Crystal & Space group & Method & Result \\
\hline
MoNbTiZn & P4mm, tetragonal & r2SCAN meta-GGA & CIE L* 79; CIE 1976 a* coordinate 2; yellowness (b*) -2; colour coordinate C* (CIELAB) 3 \\
HgBr & I4/mmm & r²SCAN+rVV10 & m$_{e}$* (∥ ab) 0.86 m₀; electron effective mass along c 0.16 m₀ \\
La2Ir4ZnAs3 & P-4m2 & r2SCAN meta-GGA & unscreened free-electron (Drude) plasma energy 3.12 eV; lowest bare plasma energy over all polarisations 2.15 eV; lowest plasmon energy ħω_pl 15.27 eV; solar absorptance at zero transmittance 50 %; T$_{vis}$ of a 10 nm film 26 %; spectral width of the hyperbolic regime 0.00 eV \\
CoCrFeO$_{4}$ & P4$_{1}$, tetragonal & r²SCAN+U & electric field gradient V$_{zz}$ at Co 9.95 ×10²¹ V/m²; Co-site field-gradient asymmetry parameter 0.68; magnitude of C$_{Q}$(Co) 101 MHz; highest zero-field quadrupole resonance frequency of the Co nuclei 20.6 MHz; electric field gradient V$_{zz}$ at Fe -2.19 ×10²¹ V/m²; Fe-site field-gradient asymmetry parameter 0.84 \\